DFT results

Task: estimate the r2SCAN result for Fe3CoNi6 [P21/m].
Answer: occupation n_3d per Fe atom 6.7, centre of gravity of the occupied Fe 3d states with respect to the Fermi energy -3.30 eV, occupation n_3d per Co atom 7.7, centre of gravity of the occupied Co 3d states with respect to the Fermi energy -2.86 eV, occupation n_3d per Ni atom 8.8 and centre of gravity of the occupied Ni 3d states with respect to the Fermi energy -2.46 eV

Task: estimate the r2SCAN+rVV10 result for TlNaTe2 [P-6m2].
Answer: mean Bader atomic volume of sodium 10.5 Å^3, mean Bader atomic volume of thallium 34.0 Å^3 and mean Bader atomic volume of tellurium 47.7 Å^3